Simulation summary

Y5ThN4 [#12] by r2SCAN meta-GGA -> net magnetization 0.00 μ_B/atom
Ti3Al5 (201) [#123] by r2SCAN meta-GGA -> surface energy 1.50 J/m²